Computed values

| compound | space group | theory | remark | result |
|---|---|---|---|---|
| Ti2LaBaS5 | P4/mmm, no. 123 | SevenNet-l3i5 (machine-learned potential) | - | elastic constant C44 18.76 GPa; Poisson's ratio (Hill average) 0.308; longitudinal speed of sound in a polycrystal 4.860 km/s; transverse speed of sound in a polycrystal 2.561 km/s; elastic Debye temperature 301.1 K |
| Nb3VAs4Te4 | C2 | r2SCAN | - | computed band gap 0.00 eV |
| ScBiCl6 | R-3, no. 148 | r2SCAN | - | bulk modulus 24 GPa |
| TaV2TiSi4 | Pmm2, no. 25 | PET-OMAD-S (machine-learned potential) | doubtful: it relaxed to a cell whose proportions differ from the given one's by over 8% | lowest optical phonon at the zone centre (negative if imaginary) 122.5 cm⁻¹ |